Simulation summary

Compound & Space group & System & Functional & Remark & Result \\
\hline
gaseous Cd2Br4 in the saturated vapor over solid CdBr2 & - & layered crystal, P63mc, 2 formula units in the primitive cell & r2SCAN+rVV10//rev-vdW-DF2 & the same calculation in rev-vdW-DF2 missed its lab check on differences between like compounds; melting and decomposition are ignored & gas-phase mole fraction at the 1 Torr saturation temperature 0.0069 \\
indium gallium zinc oxide & No. 10 & substitutional Rh impurity at the Ga site, Ga and Zn ordered in rows, charge 0, spin 1, about Cs symmetry, nucleus: O with 2 Zn at 1.96 to 1.97 Å, 1 Rh at 2.02 Å and 1 Ga at 2.08 Å, 2.02 Å from the atom with the most spin & HSE06 & - & integrated p spin density inside the atomic PAW sphere 0.146 electrons \\
the reaction RuCl2(CO)3* → RuCl2(CO)2* + CO* on Al-terminated RuAl(100) precovered with 13.0 H per nm² & - & 1.07 nm² cell & r2SCAN+rVV10//rev-vdW-DF2 & the same calculation in rev-vdW-DF2 missed its lab check on clean surfaces' barriers; the barrier may be too high, as the path starts above the reactants' lowest state; the layer rearranges into a higher form than its reference, and a lower one may exist; any barrier to entering the layer is left out & transition-state energy relative to the gas-phase reactant -4.46 eV \\
amorphous ternary oxide containing gallium and zinc in a mole ratio of 1 to 1 & - & O atom (bonded to 2 Ga and 1 Zn; 3.28 Å from the defect) at an O vacancy with one H 2.2 Å away (charge -1; as H on metal; the missing O was bonded to 2 Ga and 2 Zn; the metals nearest to the vacant site are Ga at 1.4 Å, Ga at 1.6 Å, Zn at 2.1 Å, Zn at 2.6 Å and Zn at 2.7 Å) & r2SCAN & not checked against measurements; a learned potential made the glass; metals trap two of the electrons; without the cell's charged background, about 0.2 eV higher per unit of positive charge; with the core hole its sign may differ & initial-state oxygen 1s core-electron binding energy minus its mean value in the film without defects -0.75 eV; initial-state chemical shift of the O 1s XPS binding energy from the same atom's defect-free value -0.34 eV \\
H-terminated 3C-SiC(001)-(2×1) & - & reaction SiHCl(g) + H* → SiH2Cl* (insertion in a surface bond) at a surface Si atom, surface cell area 1.52 nm² & HSE06-D3(BJ)//r2SCAN+rVV10 & not checked against measurements & surface reaction barrier from the adsorbed reactant, E_act 0.19 eV; saddle-point energy relative to the separated reactants -0.76 eV; barrier for the reverse reaction 1.59 eV \\
monoclinic hafnium dioxide & No. 14 & complex of a vacancy on the O sublattice and a substitutional C impurity at the O site, on O bonded to 4 Hf at 2.20 Å on average and O bonded to 4 Hf at 2.20 Å on average, magnetization 1 μB per cell at charge -1 and 0 μB per cell at charge -2, not the lowest-energy form at charge -1 & HSE06 & the host also self-traps holes; such values missed their lab check & luminescence band width at 0 K for capture of a hole by the defect with charge -2 0.47 eV \\
rutile GeO2 & P42/mnm & vacancy of Ge next to interstitial H, charge -3, Cs symmetry, atom: the defect's H, with 1 O as neighbours & r2SCAN & - & highest single-atom vibrational wavenumber with all other atoms frozen 3272 cm^-1; second-highest vibrational wavenumber from the single-atom partial Hessian (all other atoms frozen) 1162 cm^-1; lowest vibrational wavenumber from the single-atom partial Hessian (all other atoms frozen) 412 cm^-1 \\
sinoite (disilicon dinitride oxide) & - & complex of a substitutional Al impurity at the Si site and a substitutional Al impurity at the Si site, charge 0, spin 1, about C1 symmetry, nucleus: Si with 1 O at 1.61 Å and 3 N at 1.67 to 1.77 Å, 3.38 Å from the atom with the most spin & PBEsol on HSE06 geometries & - & Voronoi atomic spin population ρ -0.004 electrons \\
2H-tungsten(IV) selenide & - & complex of a H interstitial and a substitutional Nb impurity at the W site, 2H polytype, at the measured lattice, charge 0, C2v symmetry, local vibrational mode: the 2nd highest of 4 & RPBE & - & harm. freq. 1354 cm^-1 \\
wolfram & No. 223 & I trapped at a vacancy, energetically most favorable W site & RPBE on rescaled r2SCAN geometries & not checked against measurements; the small cell strains the interstitial, raising its energy & log10 of the vacancy concentration per host atom required to trap 50% of the I at 100 °C -135.3; log10 of the vacancy concentration per host atom required to trap 50% of the I at 400 °C -74.9; log10 of the vacancy concentration per host atom required to trap 50% of the I at 800 °C -46.8 \\
the aqueous cleavage of the Zr-O bond of ZrF3-OSi(OH)3 (a cluster model of a silicate of Zr) by HF & - & 3 further explicit waters, etchant at 1 mol/L, a path on which the metal first binds the new group & ωB97M-V/C-PCM//B3LYP-D4 & this method missed its lab check; the metal has fewer neighbors than in many solids, so may react far more easily than its film; the metal may hold too few waters; ωB97M-V's barriers on metals are below measured ones; forms with a further bridge, which can be much lower, were left out & maximum Gibbs energy rise from the reactants or any minimum to a later transition state at 25 °C 24.5 kJ/mol; log10 of the per-bond transition state theory rate in s⁻¹ at 25 °C in 1 M etchant 8.5 \\
low-cristobalite SiO2(101) carrying 4.9 single (Q³) SiOH groups per 100 Å² & - & reaction O-WF5* + MeOH → O-WF4(OMe)* + HF (co-reactant's ligand exchange; following O-H* + WF6 → O-WF5* + HF; the grafted W is bonded to one O of the surface), 1.63 nm² surface cell & RPBE//r2SCAN+rVV10 & not checked against measurements & E_ads before reaction (negative = bound) -0.42 eV; overall reaction energy ΔE (isolated reactants → isolated products) 0.02 eV; reaction energy from isolated reactants to adsorbed products (before desorption) -0.09 eV; E_des of the gas-phase product 0.11 eV \\